Compound  Case  Theory  Remark  Bond dissociation energy (BDE) at 0 K [eV]
gas-phase dissociation Nb(O)Me2 → NbMe2 + O  -  CCSD(T)//ωB97X-D3(BJ)  not checked against measurements; some of this molecule's thresholds have a large triples correction  7.93
gas-phase dissociation Mo(EtCp)(CO) → Mo(EtCp) + CO  -  ωB97M-V//ωB97X-D3(BJ)  not checked against measurements  2.16
bond scission in a free V(NH$_{2}$)$_{3}$ molecule to form V(NH$_{2}$)$_{2}$ and NH$_{2}$  -  PBE0-D3(BJ)//ωB97X-D3(BJ)  not checked against measurements  3.35
reaction CH$_{2}$FCN(g) → CHFCN(g) + H(g)  parent molecule: fluoroacetonitrile  ωB97M-V//ωB97X-D3(BJ)  not checked against measurements  3.88
reaction AcOH(g) → CH$_{2}$C(O)OH(g) + H(g)  parent molecule: acetic acid  PBE0-D3(BJ)//ωB97X-D3(BJ)  not checked against measurements  4.04
the gas-phase dissociation TeO(OH)2 → Te(OH)2 + O  -  ωB97M-V//ωB97X-D3(BJ)  not checked against measurements  4.03
reaction TeOCl(g) → TeO(g) + Cl(g)  -  PBE0-D3(BJ)//ωB97X-D3(BJ)  not checked against measurements  2.60
gas-phase dissociation Mo(NtBu)Me → Mo(NtBu) + CH3  -  B2GP-PLYP-D3(BJ)//ωB97X-D3(BJ)  not checked against measurements; a ground state's spin is unsure; spin-contaminated  2.83
reaction GeH$_{3}$(SH)(g) → GeH$_{2}$(SH)(g) + H(g)  -  CCSD(T)//ωB97X-D3(BJ)  not checked against measurements  3.48
dissociation of gaseous CCl into C and Cl atoms  -  B2GP-PLYP-D3(BJ)//ωB97X-D3(BJ)  not checked against measurements  4.03
the gas-phase dissociation MgCl(OtBu) → Mg(OtBu) + Cl  -  PBE0-D3(BJ)//ωB97X-D3(BJ)  not checked against measurements  4.65
gas-phase dissociation NEtMe2 → (CH3)2NCHCH3 + H  parent molecule: ethyldimethylamine  r2SCAN-D4//ωB97X-D3(BJ)  not checked against measurements  3.64
gas-phase dissociation MgMe2 → MgMe + CH3  -  CCSD(T)//ωB97X-D3(BJ)  not checked against measurements  2.75
gas-phase dissociation NHtBu → NtBu + H  parent molecule: tert-butylaminyl radical  PBE0-D3(BJ)//ωB97X-D3(BJ)  not checked against measurements  3.56
reaction NI$_{2}$(g) → NI(g) + I(g)  -  ωB97M-V//ωB97X-D3(BJ)  not checked against measurements  1.18
dissociation of gaseous AlF into Al and F atoms  -  CCSD(T)//ωB97X-D3(BJ)  not checked against measurements  6.96